Simulation summary

Neutral molybdenum on the sulfur site (MoS) (site 3 of 3) in ordered MoS1.5Se0.5 (space group P3m1, #156) (vs. pure elements, 24 atoms/cell) was studied in rev-vdW-DF2, where its defect formation enthalpy ΔHf equals 5.31 eV. A neutral phosphorus vacancy defect (VP) (site 1 of 3) in ordered In0.4Al0.6P (space group Cm, #8) (vs. pure elements, 30 atoms/cell) was studied in DFT-PBEsol, where its defect formation enthalpy ΔHf equals 3.66 eV. A neutral gallium vacancy defect (VGa) (6-fold site) in ordered MgGa1.5Al0.5O4 (space group Imm2, #44) (vs. pure elements, 28 atoms/cell) was studied in DFT (LDA), where its defect formation enthalpy ΔHf equals 9.82 eV. Within DFT-PBEsol, a neutral O vacancy in ZnCdC2O6 (space group R-3) (40-atom cell, from the pure elements) is found to have a defect formation enthalpy ΔHf of 4.38 eV. Within PET-OMat-S (machine-learned potential), a neutral chlorine vacancy defect (VCl) in Cs2SnCl6 (space group Fm-3m, #225) (vs. pure elements, 36 atoms/cell) is found to have a defect formation enthalpy ΔHf of 2.12 eV. A neutral silicon vacancy defect (VSi) (site 1 of 6) in Si2CGe (space group P3m1, #156) (vs. pure elements, 36 atoms/cell) was studied in DFT-PBE (remark: doubtful), where its defect formation enthalpy ΔHf equals -1.67 eV. A neutral tellurium vacancy defect (VTe) in ordered WSe1.5Te0.5 (space group P-3m1, #164) (vs. pure elements, 36 atoms/cell) was studied in DFT-PBE (remark: doubtful: it includes the strain energy of another functional's geometry), where its defect formation enthalpy ΔHf equals 1.94 eV. Within DFT-PBEsol, a neutral titanium vacancy defect (VTi) in alpha-TiPt (supercell size: 32 atoms, chemical potential limit: Ti-rich) is found to have a defect formation enthalpy ΔHf of 2.49 eV. Within DFT-r2SCAN, a neutral scandium vacancy defect (VSc) in ScInAlN3 (space group P3m1, #156) (vs. pure elements, 24 atoms/cell) (remark: doubtful: it includes the strain energy of another functional's geometry) is found to have a defect formation enthalpy ΔHf of 9.21 eV. A neutral ruthenium vacancy defect (VRu) in TiSi2-type RuAl2 (supercell size: 24 atoms, chemical potential limit: Al-rich) was studied in DFT-PBEsol, where its defect formation enthalpy ΔHf equals 1.47 eV. Within DFT-r2SCAN, a neutral tantalum self-interstitial (Ta_i) in TaPbS2 (space group P63/mmc, #194) (vs. pure elements, 32 atoms/cell) (remark: doubtful: it includes the strain energy of another functional's geometry) is found to have a defect formation enthalpy ΔHf of 2.60 eV. A neutral silicon vacancy defect (VSi) in ordered PtGe0.5Si0.5 (space group Pmma, #51) (vs. pure elements, 32 atoms/cell) was studied in DFT-PBEsol, where its defect formation enthalpy ΔHf equals 1.28 eV. Within DFT-PBEsol, a neutral zirconium vacancy defect (VZr) in ordered Zr0.5Ti0.5O2 (space group P2/c, #13) (vs. pure elements, 36 atoms/cell) (remark: doubtful) is found to have a defect formation enthalpy ΔHf of 14.45 eV. A neutral C interstitial in Mg3ZnN (space group R-3m) (40-atom cell, from the pure elements) was studied in DFT (LDA) (remark: doubtful: it includes the strain energy of another functional's geometry), where its defect formation enthalpy ΔHf equals 1.84 eV. Within DFT-PBEsol, a neutral Ga vacancy (site 6 of 6) in Ga6P2AsSb3 (space group P3m1) (36-atom cell, from the pure elements) is found to have a defect formation enthalpy ΔHf of 2.11 eV. Within DFT-r2SCAN, a neutral nitrogen vacancy defect (VN) (next to 6 Zr) in ordered Zr0.5Ti0.5N (space group R-3m, #166) (vs. pure elements, 32 atoms/cell) (remark: doubtful: it includes the strain energy of another functional's geometry) is found to have a defect formation enthalpy ΔHf of 3.53 eV.